Simulation summary

crystal, space group, method, result
KTcCuH₉, P6̄m2, r²SCAN, volume per atom 9.2 Å³/atom
Hf3Ta5Rh10Al2, P4/mmm, GGA-PBE, net magnetic moment μ 0.00 μB per atom